Crystal, Space group, System, Theory, γ_surf [J m-2]
Ag2BeSiSe4, I-4, (1 0 1) surface, r²SCAN+rVV10, 0.51
Ba3O, Cmme, (001) surface, DFT (LDA), 0.24